Simulation summary

Crystal, Space group, Case, Method, Calculated band gap [eV], measured
CoCl2, -, "sheet, -0.75% uniaxial strain along a shortest lattice vector", PW91, 0.20, -
RbCuTiN2, P-4m2, +3% uniaxial strain along [100], GW (G0W0 from PBE), 0.71, -
Hf2CO, R-3m, -, WC, 0.00, -
Ti3Al, P63/mmc, "+1% uniaxial strain along [0001], other dimensions held", r²SCAN+rVV10, 0.00, "unstrained Ti3Al (P63/mmc): band gap 0 eV (metallic, no gap)"
LaYAl2O6, P4/mmm, at 4.5 GPa, LDA, 3.11, -
W2Ti2STe7, -, ultrathin sheet, rev-vdW-DF2, 0.00, -
In2GaP3, Imm2, "+1.5% uniaxial strain along [100], other dimensions held", HSE06@PBE, 1.69, -
Sn2ZrTiO6, Amm2, -1.5% biaxial strain in the (001) plane, LDA, 1.87, -